With transition-state theory on r²SCAN+rVV10 (no better than guessing on published processes), we obtain for the initial uptake of tricarbonyl(2,3-dimethylbutadiene)ruthenium after the inhibitor trimethoxy(propyl)silane (100 Pa; a full layer wherever it stays) on bare Ru(0001) surface versus a methylated amorphous SiO₂ surface used to model SiOCH, with 2.8 Si-CH₃ and 1.4 OH per nm² (precursor supplied at 10 Pa) (remark: this method missed its lab check on sticking probabilities; first steps on ideal surfaces, not a film's selectivity; one patch of a glass that a learned potential made; the slab may have a lower form; this approach missed its lab check on selectivity; uptake on Ru(0001) may be too high; uptake on SiOCH may be too low) a log10 of the uptake rate on Ru(0001) over that on SiOCH (150 °C) of -4.7.